Simulation summary

1. hydroxylated anatase TiO$_2$(001) at a terminal OH coverage of 4.7 nm⁻², F atom (bonded to 2 Ti of the surface) of reacted MoF6 (split into F5MoO (with O from the slab, on Ti) and F (on Ti)), adsorption density 0.78 nm⁻²: r²SCAN+rVV10 (remark: the real surface's full reconstruction is left out; other products may be lower) shortest bond length F-Ti (to the surface) 1.90 Å, longest bond length F-Ti (to the surface) 2.01 Å, height above the adsorbate-free surface's top heavy atom -1.8 Å